Calculated properties

When a Ga atom (with a share of the trapped electrons; neighbours O at 1.87, 1.88 and 1.92 Å; nearest metal In at 2.54 Å; 1.44 Å from the defect) at an O vacancy (charge 0; the missing O was bonded to 1 In and 2 Ga; nearest metals Ga at 1.4 Å, Ga at 2.0 Å, In at 2.1 Å, Ga at 3.4 Å and Ga at 3.4 Å) in amorphous ternary oxide containing indium and gallium in a mole ratio of 1 to 2 is calculated with r2SCAN (remark: a learned potential made the glass), the gain of s electrons in the atom's sphere (relative to the same atom without the defect) is 0.09. We ran HSE06 (partly with r2SCAN force constants) + T-matrix and Boltzmann transport on Pb_Ge in zinc blende Ge0.5Si0.5 (ordered model, neutral, 1e20 defects/cm³) (remark: the same calculation in r2SCAN missed its lab check; the real, disordered material conducts heat much less well) and found that its mean phonon-defect scattering rate from the force-constant change alone (0.5 THz) is 0.0014 ns⁻¹, its mean phonon-defect scattering rate from the force-constant change alone (1 THz) is 0.023 ns⁻¹, its mean phonon-defect scattering rate from the force-constant change alone (1.5 THz) is 0.14 ns⁻¹, its mean phonon-defect scattering rate from the force-constant change alone (2 THz) is 0.87 ns⁻¹, its mean phonon-defect scattering rate from the force-constant change alone (3 THz) is 38 ns⁻¹ and its mean phonon-defect scattering rate from the force-constant change alone (4 THz) is 21 ns⁻¹.